Q: What does LDA on r²SCAN+rVV10 geometries give for an unsupported (011) nanosheet comprising 8 cationic layers of orthorhombic Pca21-HfO2 (polar axis ∥ c, double-sided H2O adsorption at 4 per 37 Å² per face) (remark: not checked against measurements; some molecules are loosely bound and turn easily; sensitive to the arrangement of H)?
A: The vacuum level at the polarization's positive face minus that at its negative face is -1.06 eV.